Relaxed structures from a DFT study of Hf on Pt's site at the 1/2⟨110⟩ edge dislocation in Pt (Fm-3m)

They can include metastable forms and reference structures, such as a clean host or a free molecule. Learned potentials proposed many of the starting structures, and made any amorphous part.

The defect in the dipole's cell (HfPt743), relaxed in PBEsol with the first 500 atoms held:
744
Lattice="43.3988 0 0 0.072 27.0599 2.4003 0 0 9.6012" pbc="T T T"
Pt 17.412 1.173 0.75
Pt 14.518 1.335 0.722
Pt 5.726 1.518 0.681
Pt 11.602 1.488 0.688
Pt 8.665 1.58 0.66
Pt 23.445 7.534 0.747
Pt 20.682 7.667 0.737
Pt 17.937 7.819 0.743
Pt 26.065 0.703 0.82
Pt 23.182 0.847 0.796
Pt 20.296 1.009 0.775
Pt 15.229 7.973 0.779
Pt 12.57 8.113 0.848
Pt 9.952 8.165 0.94
Pt 7.347 8.165 0.953
Pt 13.181 3.594 1.448
Pt 7.147 3.736 1.368
Pt 10.206 3.72 1.379
Pt 18.976 3.287 1.53
Pt 16.093 3.446 1.497
Pt 27.671 16.542 1.508
Pt 30.36 16.528 1.5
Pt 24.975 16.621 1.536
Pt 24.699 2.99 1.579
Pt 21.845 3.13 1.555
Pt 24.885 9.754 1.558
Pt 22.155 9.873 1.556
Pt 19.439 10.027 1.564
Pt 16.738 10.197 1.588
Pt 14.047 10.358 1.616
Pt 5.969 10.489 1.647
Pt 11.354 10.469 1.641
Pt 22.284 16.768 1.561
Pt 19.589 16.937 1.589
Pt 0.471 17.15 1.611
Pt 16.879 17.1 1.604
Pt 14.154 17.236 1.605
Pt 3.203 17.269 1.608
Pt 5.941 17.346 1.603
Pt 11.42 17.329 1.602
Pt 8.681 17.368 1.6
Pt 8.66 10.507 1.666
Pt 8.688 5.866 1.974
Pt 5.533 5.843 2.118
Pt 11.842 5.82 2.151
Pt 29.035 18.881 2.199
Pt 31.641 18.859 2.244
Pt 20.533 5.422 2.327
Pt 17.694 5.571 2.301
Pt 14.817 5.712 2.26
Pt 26.425 18.882 2.275
Pt 34.267 18.932 2.333
Pt 4.418 26.31 2.348
Pt 26.166 5.177 2.37
Pt 23.356 5.284 2.35
Pt 26.279 11.996 2.363
Pt 23.561 12.097 2.366
Pt 20.851 12.245 2.371
Pt 18.147 12.415 2.383
Pt 15.444 12.582 2.395
Pt 4.597 12.744 2.408
Pt 12.735 12.714 2.404
Pt 7.311 12.796 2.412
Pt 10.022 12.786 2.411
Pt 23.786 18.999 2.358
Pt 21.097 19.15 2.407
Pt 36.938 19.067 2.395
Pt 39.657 19.212 2.425
Pt 18.365 19.305 2.425
Pt 15.608 19.448 2.42
Pt 42.407 19.356 2.429
Pt 1.774 19.486 2.419
Pt 4.543 19.587 2.405
Pt 7.31 19.64 2.396
Pt 10.076 19.632 2.397
Pt 12.842 19.562 2.407
Pt 21.693 25.793 2.423
Pt 18.806 25.957 2.397
Pt 15.921 26.121 2.374
Pt 1.537 26.17 2.368
Pt 13.036 26.275 2.353
Pt 27.52 25.495 2.49
Pt 30.463 25.463 2.499
Pt 24.595 25.633 2.452
Pt 15.967 1.255 3.136
Pt 13.063 1.415 3.107
Pt 4.264 1.453 3.1
Pt 10.136 1.548 3.07
Pt 7.193 1.566 3.065
Pt 22.062 7.597 3.141
Pt 19.306 7.742 3.137
Pt 27.502 0.648 3.232
Pt 24.624 0.771 3.207
Pt 21.739 0.927 3.186
Pt 18.854 1.091 3.163
Pt 24.828 7.48 3.154
Pt 16.577 7.897 3.157
Pt 13.893 8.047 3.209
Pt 24.94 14.33 3.158
Pt 27.652 14.252 3.152
Pt 22.232 14.465 3.167
Pt 19.528 14.634 3.18
Pt 16.824 14.803 3.191
Pt 14.113 14.948 3.196
Pt 3.228 14.984 3.2
Pt 11.395 15.045 3.199
Pt 5.949 15.063 3.201
Pt 8.673 15.086 3.201
Pt 40.861 21.53 3.245
Pt 17.132 21.625 3.233
Pt 0.288 21.669 3.225
Pt 3.105 21.793 3.205
Pt 14.31 21.76 3.21
Pt 5.91 21.883 3.187
Pt 8.705 21.911 3.182
Pt 11.502 21.864 3.191
Pt 6.042 8.174 3.312
Pt 11.258 8.158 3.294
Pt 22.842 21.333 3.297
Pt 35.125 21.267 3.321
Pt 38.017 21.391 3.272
Pt 19.969 21.476 3.258
Pt 8.649 8.152 3.365
Pt 25.804 21.221 3.396
Pt 32.106 21.186 3.464
Pt 28.953 21.169 3.584
Pt 5.642 3.694 3.805
Pt 8.679 3.743 3.753
Pt 11.704 3.664 3.817
Pt 20.412 3.208 3.944
Pt 17.537 3.367 3.915
Pt 14.642 3.522 3.876
Pt 29.017 16.529 3.898
Pt 26.323 16.572 3.923
Pt 23.629 16.688 3.948
Pt 26.121 2.932 3.99
Pt 23.274 3.057 3.967
Pt 26.252 9.711 3.96
Pt 23.519 9.808 3.956
Pt 20.795 9.947 3.958
Pt 18.087 10.111 3.975
Pt 15.392 10.281 4.002
Pt 12.701 10.422 4.028
Pt 4.62 10.455 4.034
Pt 20.938 16.852 3.976
Pt 18.236 17.021 3.999
Pt 1.836 17.214 4.011
Pt 15.518 17.173 4.006
Pt 4.572 17.314 4.006
Pt 12.788 17.289 4.004
Pt 7.311 17.365 4.002
Pt 10.051 17.356 4.001
Pt 39.298 23.667 4.043
Pt 18.685 23.761 4.029
Pt 42.165 23.816 4.018
Pt 15.818 23.917 4.005
Pt 1.624 23.961 3.997
Pt 4.471 24.086 3.977
Pt 12.964 24.055 3.982
Pt 7.304 24.162 3.959
Pt 10.127 24.151 3.961
Pt 7.317 10.505 4.061
Pt 10.005 10.495 4.056
Pt 33.495 23.391 4.131
Pt 24.476 23.452 4.109
Pt 36.415 23.522 4.078
Pt 21.567 23.601 4.061
Pt 27.444 23.321 4.177
Pt 30.5 23.295 4.2
Pt 7.119 5.864 4.41
Pt 10.266 5.852 4.442
Pt 13.348 5.773 4.622
Pt 27.732 18.867 4.629
Pt 30.337 18.872 4.606
Pt 21.946 5.351 4.739
Pt 19.116 5.496 4.715
Pt 16.263 5.643 4.684
Pt 25.111 18.931 4.72
Pt 32.95 18.881 4.692
Pt 11.596 26.341 4.74
Pt 5.856 26.368 4.736
Pt 8.725 26.417 4.723
Pt 24.762 5.225 4.761
Pt 24.919 12.04 4.765
Pt 22.205 12.166 4.768
Pt 19.498 12.329 4.777
Pt 16.796 12.501 4.79
Pt 14.09 12.654 4.8
Pt 5.954 12.777 4.811
Pt 8.666 12.799 4.812
Pt 11.379 12.758 4.808
Pt 35.596 18.997 4.769
Pt 22.448 19.074 4.787
Pt 38.292 19.139 4.814
Pt 19.736 19.228 4.82
Pt 41.029 19.284 4.829
Pt 0.39 19.424 4.825
Pt 16.989 19.379 4.824
Pt 3.159 19.541 4.813
Pt 14.225 19.51 4.814
Pt 5.927 19.62 4.8
Pt 8.693 19.644 4.795
Pt 11.458 19.604 4.801
Pt 23.141 25.712 4.838
Pt 20.248 25.875 4.81
Pt 17.364 26.039 4.785
Pt 2.978 26.243 4.759
Pt 14.478 26.2 4.764
Pt 28.99 25.457 4.902
Pt 26.055 25.558 4.871
Pt 14.518 1.335 5.522
Pt 5.725 1.518 5.482
Pt 11.602 1.488 5.488
Pt 8.665 1.58 5.461
Pt 23.445 7.534 5.547
Pt 20.682 7.667 5.538
Pt 17.937 7.819 5.544
Pt 26.065 0.703 5.62
Pt 23.182 0.847 5.596
Pt 20.296 1.009 5.575
Pt 17.412 1.173 5.55
Pt 15.229 7.973 5.579
Pt 12.57 8.113 5.649
Pt 26.296 14.283 5.555
Pt 23.585 14.391 5.563
Pt 20.88 14.547 5.573
Pt 18.177 14.72 5.586
Pt 15.47 14.881 5.594
Pt 4.588 15.03 5.601
Pt 12.755 15.003 5.598
Pt 7.311 15.082 5.602
Pt 10.034 15.073 5.6
Pt 18.548 21.551 5.645
Pt 42.275 21.6 5.635
Pt 1.698 21.734 5.615
Pt 15.719 21.695 5.622
Pt 4.509 21.844 5.595
Pt 12.904 21.818 5.6
Pt 7.308 21.906 5.583
Pt 10.102 21.896 5.585
Pt 9.952 8.165 5.741
Pt 24.307 21.271 5.732
Pt 36.581 21.326 5.692
Pt 21.398 21.403 5.675
Pt 39.442 21.459 5.657
Pt 7.347 8.165 5.753
Pt 33.644 21.22 5.773
Pt 27.37 21.187 5.902
Pt 30.519 21.169 5.966
Pt 13.181 3.594 6.249
Pt 7.147 3.735 6.168
Pt 10.206 3.72 6.18
Pt 18.976 3.287 6.331
Pt 16.093 3.446 6.298
Pt 27.671 16.542 6.309
Pt 30.36 16.528 6.301
Pt 24.975 16.621 6.336
Pt 24.699 2.99 6.379
Pt 21.845 3.13 6.356
Pt 24.885 9.754 6.358
Pt 22.155 9.873 6.356
Pt 19.439 10.027 6.365
Pt 16.738 10.197 6.388
Pt 14.048 10.358 6.416
Pt 5.969 10.489 6.448
Pt 11.354 10.469 6.441
Pt 22.284 16.768 6.362
Pt 19.589 16.937 6.389
Pt 0.471 17.15 6.412
Pt 16.879 17.1 6.404
Pt 14.154 17.236 6.406
Pt 3.203 17.269 6.409
Pt 5.941 17.346 6.404
Pt 11.42 17.329 6.403
Pt 8.681 17.368 6.401
Pt 20.124 23.681 6.444
Pt 40.733 23.742 6.43
Pt 17.25 23.84 6.417
Pt 0.196 23.89 6.408
Pt 3.049 24.027 6.387
Pt 14.389 23.989 6.393
Pt 5.89 24.133 6.367
Pt 11.543 24.111 6.371
Pt 8.715 24.169 6.358
Pt 8.66 10.507 6.466
Pt 25.95 23.382 6.54
Pt 23.017 23.524 6.483
Pt 34.962 23.455 6.502
Pt 28.966 23.293 6.608
Pt 32.01 23.331 6.566
Pt 8.688 5.866 6.775
Pt 5.533 5.843 6.918
Pt 11.842 5.82 6.951
Pt 29.035 18.881 7
Pt 31.641 18.859 7.044
Pt 20.533 5.422 7.128
Pt 17.694 5.571 7.102
Pt 14.817 5.712 7.061
Pt 26.425 18.882 7.076
Pt 34.267 18.932 7.134
Pt 4.418 26.31 7.148
Pt 7.292 26.408 7.126
Pt 10.159 26.393 7.129
Pt 26.166 5.177 7.171
Pt 23.356 5.284 7.151
Pt 26.279 11.996 7.164
Pt 23.561 12.097 7.166
Pt 20.851 12.245 7.172
Pt 18.147 12.415 7.183
Pt 15.444 12.582 7.196
Pt 4.597 12.744 7.208
Pt 12.735 12.714 7.205
Pt 7.311 12.796 7.213
Pt 10.022 12.786 7.211
Pt 23.786 18.999 7.158
Pt 21.097 19.15 7.208
Pt 36.938 19.067 7.196
Pt 39.657 19.212 7.225
Pt 18.365 19.305 7.225
Pt 15.608 19.448 7.22
Pt 42.407 19.356 7.229
Pt 1.774 19.486 7.22
Pt 4.543 19.587 7.206
Pt 7.31 19.64 7.197
Pt 10.076 19.632 7.197
Pt 12.842 19.562 7.208
Pt 21.693 25.793 7.224
Pt 18.806 25.957 7.197
Pt 15.921 26.121 7.175
Pt 1.537 26.17 7.169
Pt 13.036 26.275 7.153
Pt 27.52 25.495 7.291
Pt 30.463 25.463 7.3
Pt 24.595 25.633 7.253
Pt 15.967 1.255 7.937
Pt 13.063 1.415 7.907
Pt 4.264 1.453 7.901
Pt 10.136 1.548 7.87
Pt 7.193 1.566 7.866
Pt 22.062 7.597 7.942
Pt 19.306 7.742 7.938
Pt 27.502 0.648 8.032
Pt 24.624 0.771 8.008
Pt 21.739 0.927 7.986
Pt 18.854 1.091 7.963
Pt 24.828 7.48 7.954
Pt 16.577 7.897 7.957
Pt 13.893 8.047 8.01
Pt 24.94 14.33 7.959
Pt 27.653 14.252 7.952
Pt 22.232 14.465 7.968
Pt 19.528 14.634 7.98
Pt 16.824 14.803 7.991
Pt 14.113 14.948 7.997
Pt 3.228 14.984 8.001
Pt 11.395 15.045 7.999
Pt 5.949 15.063 8.002
Pt 8.673 15.086 8.002
Pt 40.861 21.53 8.046
Pt 17.132 21.625 8.033
Pt 0.288 21.669 8.025
Pt 3.105 21.793 8.005
Pt 14.31 21.76 8.011
Pt 5.91 21.883 7.988
Pt 8.705 21.911 7.982
Pt 11.502 21.864 7.991
Pt 6.042 8.174 8.112
Pt 11.258 8.158 8.095
Pt 22.842 21.333 8.097
Pt 35.125 21.267 8.121
Pt 38.017 21.391 8.072
Pt 19.969 21.476 8.059
Pt 8.649 8.152 8.166
Pt 25.804 21.221 8.197
Pt 32.107 21.186 8.264
Pt 28.953 21.169 8.384
Pt 5.642 3.694 8.605
Pt 8.679 3.743 8.554
Pt 11.704 3.664 8.617
Pt 20.412 3.208 8.744
Pt 17.537 3.367 8.716
Pt 14.642 3.523 8.676
Pt 29.017 16.528 8.698
Pt 26.323 16.572 8.724
Pt 23.629 16.688 8.749
Pt 26.121 2.932 8.791
Pt 23.274 3.057 8.768
Pt 26.252 9.711 8.76
Pt 23.519 9.808 8.757
Pt 20.795 9.947 8.759
Pt 18.087 10.111 8.775
Pt 15.392 10.281 8.803
Pt 12.701 10.422 8.828
Pt 4.62 10.455 8.834
Pt 20.938 16.852 8.777
Pt 18.236 17.021 8.799
Pt 1.836 17.214 8.811
Pt 15.518 17.173 8.807
Pt 4.572 17.314 8.806
Pt 12.788 17.289 8.805
Pt 7.311 17.365 8.802
Pt 10.051 17.356 8.802
Pt 39.298 23.667 8.844
Pt 18.685 23.761 8.83
Pt 42.165 23.816 8.819
Pt 15.818 23.917 8.805
Pt 1.624 23.961 8.798
Pt 4.471 24.086 8.777
Pt 12.964 24.055 8.782
Pt 7.304 24.162 8.76
Pt 10.127 24.151 8.762
Pt 7.317 10.505 8.862
Pt 10.005 10.495 8.857
Pt 33.495 23.391 8.932
Pt 24.476 23.452 8.909
Pt 36.415 23.522 8.879
Pt 21.567 23.601 8.862
Pt 27.444 23.321 8.977
Pt 30.5 23.295 9.001
Pt 7.119 5.864 9.211
Pt 10.266 5.852 9.242
Pt 13.348 5.773 9.423
Pt 27.732 18.867 9.429
Pt 30.337 18.872 9.406
Pt 21.946 5.351 9.539
Pt 19.116 5.496 9.516
Pt 16.263 5.643 9.485
Pt 25.111 18.931 9.521
Pt 32.95 18.881 9.492
Pt 11.596 26.341 9.541
Pt 5.856 26.368 9.536
Pt 8.725 26.417 9.523
Pt 24.762 5.225 9.562
Pt 24.919 12.04 9.565
Pt 22.205 12.166 9.569
Pt 19.498 12.329 9.577
Pt 16.796 12.501 9.59
Pt 14.09 12.654 9.601
Pt 5.954 12.777 9.611
Pt 8.666 12.799 9.613
Pt 11.379 12.758 9.609
Pt 35.596 18.997 9.569
Pt 22.448 19.074 9.588
Pt 38.292 19.139 9.614
Pt 19.736 19.228 9.62
Pt 41.029 19.284 9.63
Pt 0.39 19.424 9.626
Pt 16.989 19.379 9.625
Pt 3.159 19.541 9.613
Pt 14.225 19.51 9.614
Pt 5.927 19.62 9.6
Pt 8.693 19.644 9.596
Pt 11.458 19.604 9.602
Pt 23.141 25.712 9.638
Pt 20.248 25.875 9.61
Pt 17.364 26.039 9.586
Pt 2.978 26.243 9.559
Pt 14.478 26.2 9.565
Pt 28.99 25.457 9.702
Pt 26.055 25.558 9.671
Pt 26.296 14.283 10.355
Pt 23.585 14.391 10.363
Pt 20.88 14.547 10.374
Pt 18.177 14.72 10.386
Pt 15.47 14.881 10.395
Pt 4.588 15.03 10.401
Pt 12.755 15.003 10.398
Pt 7.311 15.082 10.402
Pt 10.034 15.073 10.401
Pt 18.548 21.551 10.445
Pt 42.275 21.6 10.436
Pt 1.698 21.734 10.415
Pt 15.719 21.695 10.422
Pt 4.509 21.844 10.396
Pt 12.904 21.818 10.4
Pt 7.308 21.906 10.383
Pt 10.102 21.896 10.385
Pt 24.307 21.271 10.533
Pt 36.581 21.326 10.492
Pt 21.398 21.403 10.475
Pt 39.443 21.459 10.458
Pt 33.644 21.22 10.573
Pt 27.37 21.187 10.703
Pt 30.519 21.169 10.766
Pt 20.124 23.681 11.244
Pt 40.733 23.742 11.23
Pt 17.25 23.84 11.217
Pt 0.196 23.89 11.208
Pt 3.049 24.027 11.188
Pt 14.389 23.989 11.194
Pt 5.89 24.133 11.167
Pt 11.543 24.111 11.171
Pt 8.715 24.169 11.158
Pt 25.95 23.382 11.341
Pt 23.017 23.524 11.283
Pt 34.962 23.455 11.303
Pt 28.966 23.293 11.408
Pt 32.01 23.331 11.366
Pt 7.292 26.408 11.927
Pt 10.159 26.393 11.93
Pt 43.32 1.231 0.738
Pt 2.809 1.381 0.714
Pt 34.481 7.485 0.749
Pt 37.28 7.601 0.739
Pt 40.069 7.74 0.734
Pt 42.788 7.884 0.745
Pt 28.936 0.619 0.838
Pt 31.801 0.657 0.824
Pt 34.681 0.778 0.809
Pt 37.563 0.913 0.806
Pt 40.44 1.078 0.771
Pt 26.211 7.436 0.76
Pt 28.978 7.391 0.766
Pt 31.737 7.409 0.762
Pt 2.084 8.025 0.787
Pt 4.734 8.146 0.863
Pt 4.159 3.632 1.438
Pt 41.764 3.354 1.523
Pt 1.242 3.501 1.489
Pt 33.056 16.573 1.527
Pt 27.538 2.889 1.599
Pt 30.363 2.87 1.603
Pt 33.19 2.939 1.587
Pt 36.035 3.06 1.574
Pt 38.899 3.202 1.555
Pt 27.621 9.682 1.56
Pt 30.359 9.667 1.561
Pt 33.096 9.714 1.555
Pt 35.832 9.808 1.552
Pt 38.565 9.942 1.554
Pt 41.282 10.097 1.564
Pt 0.582 10.256 1.592
Pt 3.273 10.402 1.621
Pt 35.749 16.692 1.551
Pt 38.445 16.846 1.581
Pt 41.15 17.002 1.604
Pt 2.529 5.758 2.249
Pt 37.377 5.352 2.335
Pt 40.199 5.495 2.328
Pt 43.039 5.635 2.299
Pt 37.162 12.184 2.345
Pt 28.963 5.125 2.38
Pt 31.76 5.149 2.38
Pt 34.563 5.234 2.365
Pt 29.001 11.949 2.362
Pt 31.725 11.965 2.362
Pt 34.447 12.043 2.358
Pt 39.87 12.318 2.37
Pt 42.576 12.478 2.386
Pt 1.884 12.631 2.4
Pt 36.298 25.712 2.439
Pt 39.184 25.863 2.414
Pt 42.059 26.017 2.388
Pt 33.393 25.569 2.466
Pt 41.893 1.143 3.149
Pt 1.365 1.307 3.128
Pt 38.66 7.666 3.142
Pt 30.365 0.622 3.237
Pt 33.229 0.7 3.212
Pt 36.119 0.847 3.203
Pt 39.005 0.998 3.185
Pt 27.59 7.406 3.162
Pt 30.352 7.392 3.169
Pt 33.119 7.443 3.173
Pt 35.898 7.538 3.151
Pt 41.422 7.813 3.15
Pt 0.745 7.956 3.164
Pt 3.417 8.091 3.22
Pt 30.364 14.235 3.152
Pt 33.078 14.284 3.154
Pt 35.789 14.393 3.157
Pt 38.496 14.54 3.171
Pt 41.201 14.7 3.188
Pt 0.511 14.857 3.198
Pt 40.348 3.258 3.929
Pt 43.201 3.428 3.908
Pt 2.695 3.57 3.867
Pt 31.707 16.541 3.913
Pt 34.404 16.622 3.938
Pt 28.951 2.867 4.005
Pt 31.774 2.895 3.998
Pt 34.598 2.976 3.971
Pt 37.467 3.131 3.958
Pt 28.986 9.667 3.963
Pt 31.724 9.685 3.961
Pt 34.461 9.76 3.95
Pt 37.199 9.866 3.952
Pt 39.927 10.02 3.954
Pt 42.636 10.179 3.98
Pt 1.93 10.333 4.009
Pt 37.096 16.763 3.966
Pt 39.795 16.921 3.994
Pt 42.508 17.078 4.009
Pt 4.011 5.807 4.601
Pt 38.782 5.425 4.736
Pt 41.615 5.564 4.715
Pt 1.081 5.698 4.676
Pt 27.561 5.139 4.776
Pt 30.355 5.125 4.78
Pt 33.162 5.184 4.774
Pt 35.976 5.294 4.753
Pt 27.639 11.966 4.763
Pt 30.362 11.951 4.762
Pt 33.084 12.001 4.763
Pt 35.804 12.094 4.758
Pt 38.516 12.231 4.765
Pt 41.224 12.4 4.78
Pt 0.531 12.559 4.794
Pt 3.24 12.695 4.804
Pt 37.743 25.786 4.83
Pt 40.622 25.938 4.801
Pt 0.102 26.092 4.776
Pt 31.927 25.504 4.884
Pt 34.849 25.638 4.852
Pt 43.317 1.231 5.543
Pt 2.808 1.381 5.516
Hf 37.282 7.607 5.539
Pt 40.038 7.737 5.535
Pt 42.812 7.884 5.546
Pt 28.937 0.619 5.64
Pt 31.804 0.657 5.629
Pt 34.681 0.777 5.608
Pt 37.563 0.929 5.592
Pt 40.441 1.077 5.57
Pt 26.206 7.436 5.56
Pt 28.955 7.391 5.567
Pt 31.712 7.409 5.564
Pt 34.519 7.486 5.552
Pt 2.103 8.023 5.589
Pt 29.008 14.236 5.551
Pt 31.72 14.255 5.554
Pt 34.433 14.334 5.556
Pt 37.143 14.457 5.564
Pt 39.849 14.622 5.58
Pt 42.555 14.783 5.594
Pt 1.868 14.926 5.6
Pt 4.738 8.146 5.664
Pt 4.159 3.632 6.239
Pt 41.761 3.352 6.324
Pt 1.243 3.501 6.29
Pt 35.835 9.806 6.35
Pt 33.056 16.576 6.326
Pt 35.75 16.688 6.35
Pt 27.537 2.888 6.4
Pt 30.362 2.869 6.404
Pt 33.195 2.939 6.388
Pt 36.041 3.065 6.37
Pt 38.896 3.205 6.351
Pt 27.617 9.684 6.363
Pt 30.354 9.669 6.362
Pt 33.098 9.718 6.353
Pt 38.562 9.934 6.35
Pt 41.279 10.101 6.363
Pt 0.585 10.26 6.394
Pt 3.276 10.403 6.423
Pt 38.444 16.843 6.379
Pt 41.15 17.005 6.403
Pt 37.859 23.594 6.46
Pt 37.378 5.358 7.139
Pt 40.205 5.489 7.125
Pt 43.048 5.631 7.094
Pt 2.535 5.756 7.05
Pt 28.959 5.124 7.18
Pt 31.754 5.145 7.174
Pt 34.56 5.231 7.162
Pt 29 11.95 7.163
Pt 31.721 11.971 7.163
Pt 34.434 12.067 7.169
Pt 37.162 12.158 7.16
Pt 39.88 12.336 7.178
Pt 42.579 12.485 7.188
Pt 1.885 12.633 7.2
Pt 36.299 25.713 7.242
Pt 39.183 25.864 7.216
Pt 42.06 26.015 7.19
Pt 33.392 25.566 7.268
Pt 1.359 1.308 7.929
Pt 33.12 7.441 7.942
Pt 35.899 7.541 7.937
Pt 38.662 7.666 7.929
Pt 41.423 7.809 7.923
Pt 30.37 0.624 8.037
Pt 33.245 0.714 8.018
Pt 36.124 0.851 8.002
Pt 39 1.002 7.985
Pt 41.874 1.156 7.957
Pt 27.59 7.407 7.968
Pt 30.353 7.392 7.964
Pt 0.745 7.955 7.961
Pt 3.417 8.091 8.024
Pt 30.361 14.238 7.953
Pt 33.07 14.302 7.96
Pt 35.789 14.394 7.957
Pt 38.498 14.545 7.97
Pt 41.207 14.715 7.991
Pt 0.514 14.859 7.999
Pt 40.324 3.279 8.742
Pt 43.195 3.43 8.709
Pt 2.694 3.569 8.667
Pt 34.468 9.759 8.75
Pt 31.706 16.545 8.715
Pt 34.404 16.627 8.739
Pt 28.952 2.867 8.805
Pt 31.779 2.897 8.797
Pt 34.618 2.998 8.781
Pt 37.466 3.113 8.784
Pt 28.99 9.667 8.763
Pt 31.731 9.682 8.756
Pt 37.201 9.875 8.756
Pt 39.923 10.018 8.753
Pt 42.63 10.177 8.775
Pt 1.927 10.333 8.808
Pt 37.096 16.766 8.764
Pt 39.794 16.927 8.795
Pt 42.509 17.08 8.811
Pt 4.007 5.807 9.405
Pt 35.966 5.296 9.549
Pt 38.789 5.427 9.531
Pt 41.619 5.565 9.512
Pt 1.076 5.698 9.477
Pt 27.566 5.142 9.578
Pt 30.36 5.126 9.58
Pt 33.156 5.185 9.57
Pt 30.362 11.949 9.563
Pt 27.639 11.965 9.563
Pt 33.084 12.001 9.563
Pt 35.803 12.102 9.558
Pt 38.519 12.242 9.562
Pt 41.226 12.401 9.58
Pt 0.531 12.559 9.595
Pt 3.24 12.694 9.605
Pt 37.743 25.79 9.628
Pt 40.62 25.941 9.602
Pt 0.097 26.094 9.579
Pt 31.931 25.507 9.686
Pt 34.85 25.641 9.653
Pt 29.007 14.235 10.353
Pt 31.719 14.253 10.356
Pt 34.434 14.335 10.356
Pt 37.144 14.477 10.356
Pt 39.849 14.624 10.38
Pt 42.557 14.782 10.397
Pt 1.869 14.926 10.401
Pt 37.859 23.593 11.261
